tetragonal Mo3Ge2Si4(001) surface (space group I4/mmm); r2SCAN meta-GGA; work function Φ 4.5 eV
rhombohedral Rh2ZnTe(10-14) surface (space group R-3m); r2SCAN meta-GGA; work function Φ 4.5 eV
Pd2CuGa (space group I4/mmm), (213) surface; r2SCAN meta-GGA; work function Φ 4.6 eV
orthorhombic ScIrZn(011) surface (space group Cmcm); r2SCAN meta-GGA; work function Φ 3.8 eV
Ta4MoFe (space group P4/mmm), (110) surface; r2SCAN meta-GGA; work function Φ 4.6 eV
hexagonal Ti6WO3(0001) surface (space group P63/mmc); r2SCAN meta-GGA; work function Φ 4.5 eV
orthorhombic Pt2PdSi(130) surface (space group Cmcm); r2SCAN meta-GGA; work function Φ 5.2 eV
hexagonal Sc2Fe3Al(10-12) surface (space group P63/mmc); r2SCAN meta-GGA; work function Φ 3.4 eV
monoclinic Co2Ir3(21-1) surface (space group C2/m); r2SCAN meta-GGA; work function Φ 5.2 eV
triclinic Ni7PdSi8(001) surface (space group P-1), NSP calculation; r2SCAN meta-GGA; work function Φ 4.8 eV
Hf6Pt8C3 (space group P-3), (0001) surface; r2SCAN meta-GGA; work function Φ 4.7 eV
monoclinic TaW2Co2NiB3(010) surface (space group P21/c), NSP calculation; DFT-LDA; work function Φ 5.0 eV
La2Ni2Zn (space group Immm), (001) surface, no spin; r2SCAN meta-GGA; work function Φ 2.3 eV
MoN (space group Pm-3m), (110) surface; r2SCAN meta-GGA; work function Φ 4.1 eV [experimental value: MoN (phase not stated): work function = 5.33 eV (capacitor top electrode material)]
monoclinic La2Tm3Ru2(10-1) surface (space group C2/c); r2SCAN meta-GGA; work function Φ 2.8 eV
hexagonal Hf3Ta2Si3(10-12) surface (space group P63/mcm); r2SCAN meta-GGA; work function Φ 4.1 eV